Computed values

[DFT (PBEsol)] TiGe2O6 in P-31m: formation energy = -2.15 eV/atom
[hybrid DFT (HSE06)] AgAl5 in Pmmm: formation energy = 0.01 eV/atom
[hybrid DFT (HSE06)] Zr6InGa in Pm-3: formation energy = -0.27 eV/atom
[GAM] As1 Ga1 In3 P3 in Amm2, no. 38: formation energy = -0.14 eV/atom
[hybrid DFT (HSE06)] MnFe2Al3 intermetallic in Cmmm, no. 65: formation energy = -0.21 eV/atom
[DFT (PBEsol)] strontium scandium oxide (SrSc2O4) in Fd-3m, no. 227: formation energy = -3.39 eV/atom
[PET-OMat-S (machine-learned potential)] As1 Cd2 Sb3 Sn2 in C2, no. 5: formation energy = -0.04 eV/atom
[PET-MAD-S 1.6 (machine-learned potential)] Ge1 Mg2 Si1 Sr2 in P4mm, no. 99: formation energy = -0.58 eV/atom
[MACE-MPA-0 (machine-learned potential)] cadmium gallium tin arsenide (CdGa2SnAs4) in I-42m, no. 121: formation energy = -0.23 eV/atom
[vdW-DF3-opt1] Ba2MgCdAu4Zn4 in C2/m (remark: doubtful: it includes the strain energy of another functional's geometry): formation energy = -0.48 eV/atom
[DFT (PBEsol)] V4N in Cmmm (remark: doubtful: it relaxed to a cell whose proportions differ from the given one's by over 8%): formation energy = -0.64 eV/atom
[AM05] KLaF4 in P4/mmm: formation energy = -3.69 eV/atom